Calculated properties

C18H10Cl4N2 (P-1)
functional: r2SCAN+rVV10
electron effective mass me* along the a direction: 1.1 mₑ
effective electron mass in the c direction: 26 mₑ

YAu₂Zn₄ (P4₂/mnm)
functional: r²SCAN
bulk modulus B0: 102 GPa